When InNi5BaP2 [P4/mmm, tetragonal] is calculated with r2SCAN meta-GGA, the V/N is 15.8 Å^3/atom.
When BaAlO(BO3) [P3] is calculated with r2SCAN meta-GGA, the shear modulus μ is 24 GPa and the modulus of elasticity in tension is 62 GPa.
We ran r²SCAN+rVV10 on Ni4V3Sb4 [I-42m, tetragonal] (remark: the magnetic order is undecided) and found that its max. atomic moment is 1.67 μB, its J_s is 0.00 T, its absolute spin polarisation at the Fermi level is 0.0 % and its ferromagnetic stabilization energy relative to the lowest competing magnetic order is -1 meV per magnetic atom.
We ran r²SCAN+rVV10 on BiLuO2Cl2 [Amm2, orthorhombic] and found that its V/N is 19.6 Å^3/atom.
We ran r2SCAN meta-GGA on ThCuAsO [P4/nmm] and found that its shear modulus μ is 69 GPa and its modulus of elasticity in tension is 177 GPa.
We ran r2SCAN meta-GGA on VNiPd2 [P4/mmm] and found that its max. atomic moment is 1.63 μB, its J_s is 0.00 T, its absolute spin polarisation at the Fermi level is 0.0 % and its ferromagnetic stabilization energy relative to the lowest competing magnetic order is -26 meV per magnetic atom.
When YLuRb2O4 [Pnnm, orthorhombic] is calculated with HSE06 hybrid DFT, the net spin moment is 0.00 μB per atom.
We ran r2SCAN meta-GGA on B9O [C2/m, monoclinic] and found that its formation energy is -0.51 eV per atom.
We ran r2SCAN meta-GGA on CaSO4 (anhydrous calcium sulfate) [I4_1/a, tetragonal] and found that its mass per unit volume is 3.31 g/cc and its E_coh is 5.07 eV per atom. In the lab, CaSO4 (Cmcm) shows a cohesive energy of 2887.8 kJ/mol, or 4.9883 eV per atom (298 K, standard enthalpy of atomisation). In the lab, CaSO4 (anhydrite, Cmcm) shows a density of 3 g/cm³.
When WO2Cl2 [Fmm2] is calculated with r²SCAN+rVV10, the net spin moment is 0.00 μB per atom.
When ThCsBrCl3F [Pnma, orthorhombic] is calculated with r²SCAN+rVV10, the computed bandgap is 4.93 eV.
When ScTiPb [I4/mmm] is calculated with DFT (PBE), the V/N is 22.6 Å^3/atom.